Computed values

According to transition-state theory on optB88-vdW//r2SCAN+rVV10 (no better than guessing on published processes), the initial uptake of tricarbonyl(trimethylenemethane)ruthenium after the inhibitor butanethiol (100 Pa; a full layer wherever it stays) on Cu2O(100) with 5.6 bridging OH per nm² (a model of copper's native oxide) versus amorphous SiO2 with 4.1 OH per nm² (precursor at 10 Pa) (remark: r2SCAN+rVV10 missed its lab check on sticking probabilities; first steps on ideal surfaces, not a film's selectivity; one patch of a glass that a learned potential made; the limits are for a further step that takes 1 s or no time; the reference surface relaxed to a lower form; the slab has a lower form; this approach missed its lab check on selectivity; uptake on oxidised Cu may be too low) has a lower limit of log10 of the uptake rate on oxidised Cu over that on SiO2 at 250 °C of -58.5, a lower limit of log10 of the uptake rate on oxidised Cu over that on SiO2 at 350 °C of -49.0, a log10(r_ox-Cu/r_SiO2) upper bound (250 °C) of -56.3 and a log10(r_ox-Cu/r_SiO2) upper bound (350 °C) of -45.1.